Computed values

* AgCu5Zn4 [P4/mmm], (110) surface, 4.2 Å film: hybrid DFT (HSE06) (remark: doubtful: the cells may differ in a second way, such as a distortion that only some of them made, so their differences needn't come from the stated change) E_vac − EF 4.34 eV
* Ir3Si [I4/mcm], cadmium dopant on an iridium site (Cd_Ir) (12-fold site), 16.7% Cd: AM05 N(E) within ~0.4 eV of EF 0.491 states/eV per atom
* Al4Ga3Sr2Zn [P-4m2], neutral gallium on the aluminum site (Ga_Al) (site 1 of 3), 40-atom cell: DFT (PBEsol) N(E) within ~0.4 eV of EF 0.254 states/eV per atom
* SrNiCuSi [P-6m2], (11-20) surface, 6.1 Å film: HISS (remark: doubtful: it includes the strain energy of another functional's geometry) surface energy σ 1.19 J/m²
* Ba4Bi3O12Sc [Im-3m], indium dopant on a bismuth site (In_Bi), 1 in 6: hybrid DFT (HSE06) ΔE_sub -2.44 eV
* PdRb2Se2 [Immm], neutral rubidium vacancy (V_Rb), 35-atom cell, from the pure elements: DFT (r2SCAN) defect formation enthalpy ΔHf 2.60 eV
* Ag2Cu3(10-11) [R-3m], 4.7 Å film: vdW-DF-cx E_vac − EF 4.37 eV
* NbPt6In [P4/mmm], neutral In vacancy, 32-atom cell, from the pure elements: DFT (PBEsol) defect formation enthalpy ΔHf 2.25 eV
* AsOSc2 [R-3m]: DFT (r2SCAN) N(E) within ~0.4 eV of EF 0.373 states/eV per atom
* copper zinc silicon selenide [I-42m]: hybrid DFT (HSE06) calculated max. energy gap near EF 1.597 eV, calculated gap between the highest occupied and lowest unoccupied levels 1.597 eV [experiment: Cu2ZnSiSe4 (wurtz-stannite, Pmn21): band gap = 2.2 eV (indirect, E parallel to c, extrapolated to 0 K)]
* BaCuSi(11-20) [P-6m2], 10.3 Å film: TM calculated bandgap 0.00 eV
* double perovskite IrLa2O6Zn(010), 8.6 Å film: r2SCAN+D3(BJ) magnetic moment per atom 0.10 μB/atom